Computed values

SiO2 on Si0.75Ge0.25(110) pseudomorphic to Si, Si dangling bond (backed by three Si, a centre of the Pb family) near the interface, 0.7 Å into the Si0.75Ge0.25 from interface 2, total charge +1, reaction: Si-H + H on an anion → bare Si + H2; HISS (remark: one path at one site in one model; the H2 is bound to the site; an end point may not be fully relaxed; the same calculation in HSE06 missed its lab check); energy of the reaction's starting state measured from an isolated uncharged dangling bond, H2 in vacuum and a hole at the Si0.75Ge0.25 valence-band top -0.59 eV; saddle-point energy referenced to the lone neutral dangling bond, a free H2 molecule and a hole at the Si0.75Ge0.25 VBM 0.03 eV; FS energy vs. bare neutral DB, H2(g) and a hole at the Si0.75Ge0.25 VB edge -0.12 eV